- zinc-blende GeSi (F-43m), Cu on Ge's site, ordered model, charge -1, no free-carrier scattering: r2SCAN + T-matrix and Boltzmann transport (remark: this method missed its lab check on dopants that give free carriers; rough, as its electronic state depends on the k-points; the real, disordered material conducts heat much less well; sensitive to a small gap between the defect's levels) threshold defect concentration (lowering the lattice thermal conductivity at 300 K by 10%) 5.2e+17 cm⁻³, threshold defect concentration (lowering the lattice thermal conductivity at 300 K by 50%) 1.4e+19 cm⁻³
- 4H-SiC (P63mc), interstitial Li, 4H polytype, charge +1, no free-carrier scattering, averaged over directions: PBEsol (partly with r2SCAN force constants) + T-matrix and Boltzmann transport (remark: the same calculation in r2SCAN missed its lab check on dopants that give free carriers; the defect's scattering is probably a little low) threshold defect concentration (lowering the lattice thermal conductivity at 300 K by 10%) 4.1e+19 cm⁻³, threshold defect concentration (lowering the lattice thermal conductivity at 300 K by 50%) 8e+20 cm⁻³
- zinc-blende GaAs (F-43m), interstitial Fe, charge +1, 3 unpaired electrons, no free-carrier scattering: r2SCAN + T-matrix and Boltzmann transport (remark: this method missed its lab check on dopants that give free carriers; the defect's scattering is probably a little low; leaves out scattering by the defect's spin or reorientation) threshold defect concentration (lowering the lattice thermal conductivity at 300 K by 10%) 5.8e+18 cm⁻³, threshold defect concentration (lowering the lattice thermal conductivity at 300 K by 50%) 1.3e+20 cm⁻³
- alpha-alumina (R-3c), arsenic substitutional on oxygen, charge state -1, free-carrier scattering neglected, directionally averaged: HSE06 (partly with r2SCAN force constants) + T-matrix and Boltzmann transport (remark: the same calculation in r2SCAN missed its lab check on dopants that give free carriers; the defect's scattering is probably a little low) threshold defect concentration (lowering the lattice thermal conductivity at 300 K by 10%) 1.5e+19 cm⁻³, threshold defect concentration (lowering the lattice thermal conductivity at 300 K by 50%) 2.3e+20 cm⁻³
- cubic diamond (carbon), vacancy on the C sublattice, q = +2, without phonon-carrier scattering: PBEsol (partly with r2SCAN force constants) + T-matrix and Boltzmann transport (remark: the same calculation in r2SCAN missed its lab check on dopants that give free carriers; from a small supercell, whose images affect the defect strongly; a lower structure may have been missed; this charge state may not be the stable one) threshold defect concentration (lowering the lattice thermal conductivity at 300 K by 10%) 1.8e+18 cm⁻³, threshold defect concentration (lowering the lattice thermal conductivity at 300 K by 50%) 2.4e+19 cm⁻³
- diamond-cubic Ge (Fd-3m), Si on Ge's site, neutral: PBEsol (partly with r2SCAN force constants) + T-matrix and Boltzmann transport (remark: the same calculation in r2SCAN missed its lab check; the host's gap nearly or wholly closes in this functional) threshold defect concentration (lowering the lattice thermal conductivity at 300 K by 10%) 1e+20 cm⁻³
- wurtzite aluminum nitride (P63mc), iridium substitutional on aluminum, charge state +2, free-carrier scattering neglected, directionally averaged: r2SCAN + T-matrix and Boltzmann transport (remark: this method missed its lab check on dopants that give free carriers; the defect's scattering is probably a little low) threshold defect concentration (lowering the lattice thermal conductivity at 300 K by 10%) 1.3e+18 cm⁻³, threshold defect concentration (lowering the lattice thermal conductivity at 300 K by 50%) 3e+19 cm⁻³
- wurtzite GaN (P63mc), Sc on Ga's site, neutral, averaged over directions: r2SCAN + T-matrix and Boltzmann transport (remark: this method missed its lab check) threshold defect concentration (lowering the lattice thermal conductivity at 300 K by 10%) 2.5e+19 cm⁻³, threshold defect concentration (lowering the lattice thermal conductivity at 300 K by 50%) 3.2e+20 cm⁻³